DFT results

| Crystal | Space group | System | Functional | Remark | Defect-induced thermal resistivity at 300 K [m K/kW] |
|---|---|---|---|---|---|
| beta-Si3N4 | P63/m | V on Si's site, charge +1, no free-carrier scattering, 1e20 defects/cm³, averaged over directions | PBEsol (partly with r2SCAN force constants) + T-matrix and Boltzmann transport | the same calculation in r2SCAN missed its lab check on dopants that give free carriers; the defect's scattering is probably a little low; this method makes the pure crystal's conductivity far too high | 3.9 |